We ran HSE on LaPd₂GeSb [#67] and found that its N(E) within ~0.4 eV of E_F is 0.337 states/eV per atom.
We ran vdW-DF2 on a Fe₅CoPt₄(110) slab [#47] (8.6-Å-thick slab) and found that its N(E) within ~0.2 eV of E_F is 1.030 states/eV per atom, its spin polarisation near the Fermi level is -49.10 % and its maximum site-projected spin moment is 2.917 Bohr magnetons.
We ran r²SCAN on N_O (3-fold site) in artroeite (H₂PbAlO₂F₃) (site fraction 1/8) and found that its cell spin magnetic moment is 1 Bohr magnetons.
When a ScHfIr₂(110) slab [#123] (8.8-Å-thick slab) is calculated with optB88-vdW, the E_vac − E_F is 4.45 eV.
When Bi substituting for Sn (next to 4 Ge) in SnSiGe2 [P3m1] (12.5% Bi) is calculated with revTPSS, the N(E) within ~0.4 eV of E_F is 0.176 states/eV per atom.
When Bi_Cd in MgCdSi₂P₄ [#82] (site fraction 1/4) is calculated with GGA-PBEsol, the substitution energy is 2.10 eV.
When SbVO₄ [#60] is calculated with HSE, the density is 4.805 g cm⁻³, the average distance from each atom to its closest neighbor is 1.777 angstrom, the cell parameter a is 4.991 angstrom, the lattice parameter c is 5.313 angstrom and the Sb–neighbour distance averaged over the 8 closest atoms is 2.510 angstrom. In experiments on SbVO4 (P42/mnm), the density is 5980 kg/m³.
We ran HISS on a Pt₄In(001) slab [#74] (20.8-Å-thick slab) and found that its E_vac − E_F is 4.54 eV.
When Cd_Cu in CuInSi₂O₆ [#146] (site fraction 1/4) is calculated with HSE (remark: doubtful), the theoretical largest spacing between adjacent energy levels near the Fermi level is 1.441 eV.
When neutral V_W in NbWS₃Te [#6] (36-atom simulation cell) is calculated with r2SCAN+D3(BJ), the N(E) within ~0.4 eV of E_F is 0.444 states/eV per atom.
We ran HSE on neutral Ni_Mn in Mn₂Ni₅Si [#55] (32-atom simulation cell) and found that its N(E) within ~0.4 eV of E_F is 0.230 states/eV per atom, its spin polarisation near the Fermi level is 4.32 %, its cell spin magnetic moment is 40.06 Bohr magnetons and its maximum site-projected spin moment is 3.925 Bohr magnetons.
We ran r2SCAN+SOC on neutral V_N (next to 3 Hf, 1 Sc and 2 Zr) in ScHf₂ZrN₄ [#10] (32-atom cell, chemical potentials of the pure elements) (remark: doubtful: it includes the strain energy of another functional's geometry) and found that its defect formation enthalpy ΔH_f is 3.79 eV.
We ran PET-OMAD-S (machine-learned potential) on an AgCu₆(110) slab [#71] (8.4-Å-thick slab) and found that its specific surface energy is 1.47 J m-2.
When RbCaVCl₆ [#149] is calculated with PBEsol+SOC, the maximum site-projected spin moment is 1.867 Bohr magnetons and the largest single-atom μ_orb (magnitude) is 0.225 Bohr magnetons.
We ran MACE-MPA-0 (machine-learned potential) on CaTaNO2 [Pmc21] and found that its V/N is 13.0 Å³ per atom.
We ran r2SCAN+rVV10 on the (101) surface of BaCaPb [P4/nmm] (8.9 Å film) and found that its IP is 3.74 eV.
We ran HSE06+D3(BJ) on Zr₃PTe₁₄ [#1] (short dopant–dopant distance) (remark: doubtful: it includes the strain energy of another functional's geometry) and found that its pair interaction energy E_int (negative values indicate attraction) is -0.565 eV.
When a Mg₂Pd(100) slab [#140] (9.5-Å-thick slab) is calculated with LDA (remark: doubtful: it includes the strain energy of another functional's geometry), the specific surface energy is 1.36 J m-2.
We ran rVV10 on a 2D sheet of Hf₃ZrTiSe₁₀ [#8] (2L) and found that its electron affinity is 5.41 eV.
When Sb substituting for V in VMoO5 [P4/n] (1 in 4) is calculated with r2SCAN+rVV10 (remark: doubtful), the lattice parameter c is 4.184 angstrom and the average distance from the dopant site to its nearest neighbor is 1.881 angstrom.
We ran WC on BaSrRhO₃ [#12] and found that its N(E) within ~0.4 eV of E_F is 0.439 states/eV per atom.
We ran DD-r2SCANH on a neutral Ag interstitial in KAgF4 [I4/mcm] (24-atom cell) and found that its theoretical HOMO-LUMO energy gap ΔE_HL is 0.000 eV, its cell spin magnetic moment is 1 Bohr magnetons and its maximum site-projected spin moment is 0.397 Bohr magnetons.
We ran r²SCAN on ZrVPt₆ [#123] and found that its cell parameter a is 3.966 angstrom and its lattice parameter c is 7.927 angstrom.
We ran GGA-PBEsol on neutral Inᵢ in InGa₃AlSb₅ [#8] (30-atom simulation cell) and found that its greatest distance moved by any host atom is 2.592 angstrom.
When manganese diboride (MnB₂) [#12] is calculated with r²SCAN, the cell parameter a is 5.075 angstrom, the unit cell dimension b is 2.930 angstrom, the lattice parameter c is 6.293 angstrom, the density is 5.643 g cm⁻³, the average distance from each atom to its closest neighbor is 1.854 angstrom and the Mn–neighbour distance averaged over the 10 closest atoms is 2.146 angstrom. In experiments on MnB2 (hexagonal, P6/mmm), the density is 5.3 g/cm³ (298 K).
When a (001)-oriented surface of vanadium metal (V) [#227] (8.0-Å-thick slab) is calculated with GGA-PBEsol, the specific surface energy is 2.93 J m-2. When V (bcc, Im-3m) is measured, the mean surface energy is 2.5 J/m².
We ran r²SCAN on Ti₄Ru₃Cu [#69] and found that its N(E) within ~0.4 eV of E_F is 0.574 states/eV per atom.
We ran LDA on N substituting for C in gamma-MoC [P-6m2] (1 in 18) (remark: doubtful: it includes the strain energy of another functional's geometry) and found that its substitution energy is -2.04 eV.
When an Y₄BiTe₃(100) slab [#139] (9.2-Å-thick slab) is calculated with GGA-PBEsol (remark: doubtful), the N(E) within ~0.2 eV of E_F is 0.468 states/eV per atom.
When Ti₂NAs [#160] is calculated with HSE (remark: doubtful: it includes the strain energy of another functional's geometry), the formation energy is -1.37 eV atom⁻¹.
When LaCdIn2Al4 [P4/mmm] is calculated with WC, the formation energy is -0.09 eV atom⁻¹.
We ran GGA-PBEsol on MgTi2O4 [Fd-3m] and found that its N(E) within ~0.4 eV of E_F is 0.573 states/eV per atom.